Q: What does PBEsol give for the (100) Mg4PdAl surface in I422 (13.4 Å film)?
A: The electronic density of states near the Fermi level (within about 0.2 eV) is 0.444 states/eV per atom.

Task: estimate the HSE06 result for TiRu4Ge3 in I4/mmm.
Answer: electronic density of states near the Fermi level (within about 0.2 eV) 0.118 states/eV per atom

Q: What does HSE06 give for a (11-20) film of Sc2SiS (about 7 Å thick ({110} on the underlying cubic axes), with Ga for the outermost Sc)?
A: The electronic density of states near the Fermi level (within about 0.2 eV) is 0.223 states/eV per atom.

Q: What does r2SCAN give for SrLaPt2P2 in P-3m1?
A: The electronic density of states near the Fermi level (within about 0.2 eV) is 0.195 states/eV per atom.

Task: estimate the TASK result for the (100) surface of Cu7Al3 in C2/m (6.4 Å film) (remark: doubtful).
Answer: electronic density of states near the Fermi level (within about 0.2 eV) 0.400 states/eV per atom

Task: estimate the r2SCAN result for the (0001) surface of Pt3Ag2 in R-3m (11.7 Å film).
Answer: electronic density of states near the Fermi level (within about 0.2 eV) 0.433 states/eV per atom

Q: What does r2SCAN give for the (10-10) surface plane of IST (In3SbTe2) in P-3m1 (11.2 Å film) (remark: doubtful)?
A: The electronic density of states near the Fermi level (within about 0.2 eV) is 0.335 states/eV per atom.

Task: estimate the PBEsol result for the (110) CrAl4 surface in I4/m (9.1 Å film).
Answer: electronic density of states near the Fermi level (within about 0.2 eV) 0.614 states/eV per atom, spin polarisation in the vicinity of the Fermi level 5.20 % and largest atomic spin magnetic moment 0.652 μB

Q: What does LDA give for the (10-10) LaCu3Ge2 surface in P63/mmc (10.6 Å film)?
A: The electronic density of states near the Fermi level (within about 0.2 eV) is 0.542 states/eV per atom.

Q: What does MS-PBEl give for the (010) surface of V4Cr3 in Cm (7.2 Å film)?
A: The electronic density of states near the Fermi level (within about 0.2 eV) is 1.143 states/eV per atom.

Q: What does r2SCAN give for the (100) Au2Zn2In surface in P4/mbm (11.7 Å film)?
A: The electronic density of states near the Fermi level (within about 0.2 eV) is 0.328 states/eV per atom.

Task: estimate the HSE06 result for diyttrium carbide (Y2C) in P-3m1.
Answer: electronic density of states near the Fermi level (within about 0.2 eV) 0.666 states/eV per atom and Fermi velocity averaged over the Fermi surface 2.631 10⁵ m/s

Task: estimate the HSE06 result for the (001) surface of CuTeSe in P213 (9.4 Å film).
Answer: electronic density of states near the Fermi level (within about 0.2 eV) 0.467 states/eV per atom

Q: What does PBEsol give for NbRu5Si4 in P4/mmm (remark: doubtful)?
A: The electronic density of states near the Fermi level (within about 0.2 eV) is 0.362 states/eV per atom.

Q: What does TASK give for the (100) surface of CaPd4In2 in P42/mnm (3.9 Å film) (remark: doubtful)?
A: The electronic density of states near the Fermi level (within about 0.2 eV) is 0.324 states/eV per atom.

Task: estimate the MS0 result for Pd6Ge2Sb in P-62m.
Answer: electronic density of states near the Fermi level (within about 0.2 eV) 0.154 states/eV per atom

Task: estimate the HSE06 result for the (10-10) surface of Y3NiIn2Ga3 in P-62m (18.4 Å film).
Answer: electronic density of states near the Fermi level (within about 0.2 eV) 0.367 states/eV per atom

Q: What does HSE06 give for the (110) Sc5FeZn4 surface in P4/mmm (4.6 Å film)?
A: The electronic density of states near the Fermi level (within about 0.2 eV) is 0.834 states/eV per atom.

Task: estimate the PBEsol result for a (11-20) slab of IrRhZn4Si2 (about 8 Å thick, with Ru for the outermost Ir).
Answer: electronic density of states near the Fermi level (within about 0.2 eV) 0.497 states/eV per atom

Task: estimate the PBEsol result for the (110) Y3Te2Se surface in I4/mmm (5.9 Å film).
Answer: electronic density of states near the Fermi level (within about 0.2 eV) 0.453 states/eV per atom

Task: estimate the r2SCAN result for the (10-10) Hf6GaBi2 surface in P-62m (6.6 Å film).
Answer: electronic density of states near the Fermi level (within about 0.2 eV) 0.935 states/eV per atom

Q: What does rMS-RPBEl give for the (001) ZrBi surface in P4/nmm (12.5 Å film)?
A: The electronic density of states near the Fermi level (within about 0.2 eV) is 0.607 states/eV per atom.

Q: What does rVV10 give for a (11-20) slab of BaAuGe (about 9 Å thick (on the ordered crystal's own axes))?
A: The electronic density of states near the Fermi level (within about 0.2 eV) is 1.009 states/eV per atom.

Q: What does PBEsol give for the (11-20) PtBi2Se surface in R-3m (5.9 Å film)?
A: The electronic density of states near the Fermi level (within about 0.2 eV) is 0.517 states/eV per atom.